Calculations on orthorhombic NiRhIrZr (Pmmm) with LDA yield an average DOS within approximately ±0.2 eV of the Fermi level of 0.927 states/eV per atom and a mean Fermi velocity ⟨vF⟩ of 3.529 10⁵ m/s.
With optB88-vdW, we obtain for hexagonal SnCuSr (P63/mmc) an average DOS within approximately ±0.2 eV of the Fermi level of 0.964 states/eV per atom, a Hill shear modulus of 17.96 GPa, a Young's modulus E in the Hill approximation of 47.09 GPa, a single-crystal elastic constant C11 of 80.06 GPa, a single-crystal elastic constant C12 of 39.26 GPa and a single-crystal elastic constant C13 of 33.16 GPa.
Calculations on monoclinic MoHfGe4 (C2/m) with rev-vdW-DF2 yield an average DOS within approximately ±0.2 eV of the Fermi level of 0.312 states/eV per atom.
With HSEsol, we obtain for hexagonal ordered Zr2BSn0.5Ge0.5 (P-6m2) (on the lattice of Nb4B2SnGe) an average DOS within approximately ±0.2 eV of the Fermi level of 0.272 states/eV per atom.